| formula | space group | functional | E_onset (direct absorption, α = 10/μm) [eV] | direct-transition absorption coefficient α(589 nm) [per μm] | ideal solar conversion efficiency of a 0.5 micron thick PV cell without phonon-assisted absorption [%] |
|---|---|---|---|---|---|
| cubic Rb2TlAlF6 | Fm-3m | r2SCAN shifted to the HSE06 gap | 6.67 | 0.00 | 0.0 |